Calculated properties

compound & space group & case & method & remark & result \\
\hline
AlN(0001) with ¾ ML of F (1 ML = one per top Al) & - & etch step *AlF2 + *N + HF(g) + H2O(g) → *AlF2-F + *N-H + H2O(g) (HF splitting its H-F bond over AlF2 and N, with H2O as the proton's relay), cell area 1.00 nm² & r2SCAN+rVV10 & the polar slab has an unscreened field & zero-point correction to the co-adsorption energy of both molecules before reaction 0.23 eV \\
Ca interstitial in amorphous SiOCN with an H content of 11% & - & average of the lowest-energy sites of the cells & r2SCAN+rVV10 on r2SCAN geometries & not checked against measurements; the glass is a bond-switching model; a charge between them is left out, as it didn't stay on the guest & transition level above valence band (+2/0) 2.16 eV \\
HfO2 & Pca21 & N on O's site next to Sr on Hf's site, charge -1, at a 3-fold site of O, C1 symmetry & PBEsol at r2SCAN's lattice & - & bond length N-O (at the defect) 1.533 Å \\
gas-phase reaction ReMe(CO)5 → ReMe(CO)4 + CO & - & - & a collision-limit estimate on ωB97M(2)//PBE0-D3(BJ) & not checked against measurements & log10 of an upper bound on the high-pressure rate constant in s⁻¹ (200 °C) 0.2; log10 of an upper bound on the high-pressure rate constant in s⁻¹ (300 °C) 3.4; log10 of an upper bound on the high-pressure rate constant in s⁻¹ (400 °C) 5.6 \\
short-circuited TiN(111)/Pca2_1-ZrO₂(001)/TiN(111) heterostructure with each electrode terminated by its Ti plane & - & 8 cation planes thick, rock-salt TiN strained to fit the film, abrupt single-domain model, polarization counted from cubic fluorite, with 1/2 O removed and 1/2 F added for each outermost cation at its top interface, polarized toward the top interface & RPBE on r2SCAN+rVV10 geometries & the same calculation in HSE06 missed its lab check & electron barrier (interface that the polarization points away from) 0.76 eV; electron barrier (interface that the polarization points toward) 0.62 eV; hole barrier (interface that the polarization points away from) 3.22 eV; hole barrier (interface that the polarization points toward) 3.36 eV \\
O in-diffusion at Co/Si-terminated CoSi₂(110) & - & O coverage 1.2 atoms/nm², from the most stable surface site to the most stable subsurface site up to 2.15 Å deep & r2SCAN+rVV10 on rescaled rev-vdW-DF2 geometries & not checked against measurements; a lower route may have been missed & overall barrier (without zero-point energy) 3.62 eV \\
sphalerite (ZnS) & - & Ti substituting for Zn, each chemical potential set to the energy per atom of the pure element & hybrid DFT (HSE06) & a hybrid suits this metal reservoir poorly; not checked against measurements & formation energy with Fermi level in mid gap -0.47 eV; most stable charge with Fermi level in mid gap 1 e; formation energy with Fermi level at valence band top (charge +2) -2.77 eV; formation energy with Fermi level at valence band top (charge +1) -2.16 eV; formation energy with Fermi level at valence band top (charge 0) -0.28 eV \\
4H-SiC & P63mc & vanadium (V, which isn't a vacancy) on Si's site next to a vacancy of C, 4H polytype, charge 0, spin 1/2, on the hexagonal site of C and the hexagonal site of Si, about Cs symmetry, nucleus: Si with 3 C at 1.88 to 1.93 Å, 2.72 Å from the atom with the most spin & DD-PBE0 on HSE06 geometries & the isotropic part lacks core polarization & isotropic ²⁹Si hyperfine coupling a 171 MHz; axial ²⁹Si hyperfine coupling b (A∥ = a + 2b) 17.0 MHz \\
ceria (CeO2) & Fm-3m & interstitial Au & DFT (r2SCAN) & - & Bader charge of the Au atom (defect charge +5) 1.42 e; Bader charge of the Au atom (defect charge +4) 1.18 e; Bader charge of the Au atom (defect charge +3) 1.07 e; Bader charge of the Au atom (defect charge +1) 0.51 e \\
B1-phase ZnS with Cd occupying 50% of cation sites & - & stress-free, Zn₂₄Cd₂₄S₄₈ SQS supercell, one configuration & r2SCAN+rVV10 & - & effective coordination number of Zn 4.1; mean bond length of Zn 2.411 Å; effective coordination number of Cd 5.5; mean bond length of Cd 2.679 Å; effective coordination number of S 4.5; mean bond length of S 2.524 Å \\
Al1 Ir1 & #221 & vacancy-assisted Mg migration, substituting for Ir, as a complex with a vacant Ir site & DFT (r2SCAN) & not checked against measurements; the ideal crystal is unstable in this method & solute-vacancy binding energy (positive if they attract) 0.09 eV \\
OH⁻/N(CH₃)₄⁺ attack on the Si–O bond of Si(NH₂)₂(OH)–OSiH₃ (SiON cluster model) in water & - & 1 M pre-complexed etchant, +3 explicit H2O, associative route & ωB97M-V/C-PCM//B3LYP-D4 & this method missed its lab check & Gibbs energy barrier at 25 °C (largest rise from the reactants or any minimum reached first) 43.5 kJ/mol; log10 of the Eyring rate per bond in s⁻¹ (25 °C, 1 mol/L of preassociated etchant) 5.2 \\
SiHOC(CF₃)(CHC(CF₃)(O))(ads) → SiOC(CF₃)(CHC(CF₃)(O))(ads) + H(ads) on Rh(100) & - & - & harmonic transition-state theory on rev-vdW-DF2 & this method missed its lab check on barriers; further bonds break past the saddle & log10 of the forward rate constant in s⁻¹ (200 °C) 7.9; log10 of the forward rate constant in s⁻¹ (300 °C) 8.9; log10 of the forward rate constant in s⁻¹ (400 °C) 9.5; log10 of the backward rate constant in s⁻¹ (300 °C, per site at unit coverages) 6.0 \\
gas-phase ion-pair formation e⁻ + GaMe2(OAc) → GaMe2⁺ + OAc⁻ + e⁻ & - & - & CCSD(T)//ωB97X-D3(BJ) & not checked against measurements & thermochemical threshold energy at 0 K 7.88 eV \\
Ir1 O2 & #136 & interstitial vanadium & DFT (r2SCAN) & not checked against measurements & solution energy (against bulk V) -0.72 eV \\
ordered Hf₀.₅Zr₀.₅O₂ & #65 & Li substituting for Hf & DFT (r2SCAN) & this charge state isn't settled & distance from the Li atom to its nearest neighbour, O (charge 0) 1.88 Å; displacement of the Li atom from the lattice site (charge 0) 0.46 Å; distance from the Li atom to its nearest neighbour, O (charge -2) 2.12 Å; displacement of the Li atom from the lattice site (charge -2) 0.10 Å \\
amorphous Hf₂Si₂O₅N₂ network & - & reaction Hf-O + H2 → Hf-H + H-O of one molecule with one Hf-O bond, at one 2.11 Å bond picked for a low product, with the attacked Hf bonded to 4 O and 2 N, and the leaving O to 3 Hf at angles of 91° and 122° to the bond & r2SCAN on r2SCAN+rVV10 geometries & barely checked against measurements; a learned potential made the glass; probably about 0.2 eV too low, to judge by coupled cluster on molecules; the search is unsure in glasses with a metal & transition-state energy (relative to the free gas and the empty glass) 1.45 eV; activation barrier (from the molecule's lowest state beside the bond) 0.50 eV \\
the reaction Ru(hfac)2(CO)2* → Ru(hfac)(CO)2* + hfac* on Ru(0001) precovered with 3.8 NH per nm² & - & 1.59 nm² cell, hfac: hexafluoroacetylacetonate & optB88-vdW//rev-vdW-DF2 & the same calculation in rev-vdW-DF2 missed its lab check on clean surfaces' barriers; the clean surface was searched harder than the layer; DFT didn't follow the whole path; the clean surface's value is doubtful; it binds differently on the clean surface & energy of the transition state less that on the clean surface, both relative to the gas 0.13 eV \\
the reaction SiH3N(CH3)2* → SiH2N(CH3)2* + H* on Si-terminated tetragonal MoSi2(112) precovered with 4.0 N(CH3)2 per nm² & - & 1.24 nm² cell & harmonic transition-state theory on rev-vdW-DF2 & this method missed its lab check on clean surfaces' barriers; the surface itself rearranges; may be too fast, as any rise to the separated fragments isn't counted & log10 of the forward rate constant in s⁻¹ (200 °C) -1.8; log10 of the forward rate constant in s⁻¹ (300 °C) 0.4; log10 of the forward rate constant in s⁻¹ (400 °C) 2.0; log10 of the reaction probability per collision from the gas (300 °C, if the layer doesn't block it) -13.0 \\
beta-Si3N4 & P63/m & interstitial Rh, charge -2, spin 1/2, about C3h symmetry, nucleus: Si with 4 N at 1.73 to 1.75 Å, 3.08 Å from the atom with the most spin, mean of 6 alike & hybrid DFT (HSE06) & this charge is never the stable one & net spin on the atom (in its Voronoi cell) 0.004 electrons \\
wurtzite GaN & P63mc & Mn on Ga's site next to interstitial Be, in its lowest form at each charge & DFT (r2SCAN) & not checked against measurements & transition level above valence band (+2/+1) 0.53 eV; pressure coefficient of the transition level's height above the valence band (+2/+1) 0 meV/GPa; pressure coefficient of the transition level's depth below the conduction band (+2/+1) 36 meV/GPa \\
amorphous SiO2 with 4.1 F per nm² & - & etch step (*O)SiF3 + CF3(g) → *O• + SiF3(CF3)(g) (CF3• breaking the last Si-O back bond, from the Si side; once the site has reacted with 2 HF), at a site where one Si atom starts bonded to F at 1.56, F at 1.57, F at 1.57, O at 1.60 Å, 1.45 nm² cell & r2SCAN+rVV10 & this method missed its lab check on barriers; a lower path may exist; one patch of a glass that a learned potential made; one site of one small amorphous model; semilocal DFT tends to lower or remove radicals' barriers; the surface is metastable, as it has a lower form & activation barrier (from the adsorbed state) 3.10 eV; transition-state energy (relative to the separated reactants) 2.83 eV \\
gas-phase formation of Mo(SiHCl₂)F₄ and HF from MoF₅ and SiH₂Cl₂ by silylation & - & - & PW6B95-D3(BJ)//ωB97X-D3(BJ) & not checked against measurements & reaction enthalpy at 298 K 66.7 kJ/mol \\
hexagonal La2O3 & P-3m1 & Cu on La's site, charge +1, spin 1/2, about C1 symmetry, nucleus: Cu with 4 O at 1.84 to 1.88 Å and 2 La at 3.21 Å, part of the defect, 3.65 Å from the atom with the most spin & DD-PBE0 on HSE06 geometries & transition-metal guests' couplings missed their lab check; a lower, rearranged state exists & isotropic ⁶³Cu hyperfine coupling a -0.90 MHz; axial ⁶³Cu hyperfine coupling b (A∥ = a + 2b) 0.92 MHz \\